Crystal & Symmetry & System & Theory & Remark & Maximum zone-center phonon frequency (no LO-TO splitting) [cm⁻¹] & experimental value \\
\hline
B3PAsSb & P3m1 & - & DFT (PBE) & without LO-TO splitting & 760 & - \\
orthorhombic TaSbO$_{5}$ & Pmc2$_{1}$, no. 26 & - & PET-OMat-S (machine-learned potential) & without LO-TO splitting & 957 & - \\
trigonal ScAl$_{3}$N$_{4}$ & P3m1, no. 156 & at 8 GPa & DFT (PBEsol) & without LO-TO splitting & 829 & - \\
LiNbO3-type magnesium metastannate & - & -3% uniaxial strain along [0001] & PET-OMat-S (machine-learned potential) & without LO-TO splitting & 652 & - \\
hexagonal MnFeSn & P6$_{3}$/mmc, no. 194 & - & SevenNet-0 (machine-learned potential) & without LO-TO splitting & 224 & - \\
HfO2 & P42/nmc & - & PET-OMAD-S (machine-learned potential) & without LO-TO splitting & 654 & HfO2 (monoclinic, P21/c): highest zone-centre phonon 774 cm⁻¹ (highest Raman-active mode, Raman spectroscopy) \\
WSeTe & - & sheet, +1.5% uniaxial strain along a shortest lattice vector & DFT (PBEsol) & without LO-TO splitting & 281 & - \\
ordered InTe0.25Se0.25S0.5 & - & isolated sheet & r²SCAN+D4 & without LO-TO splitting & 292 & - \\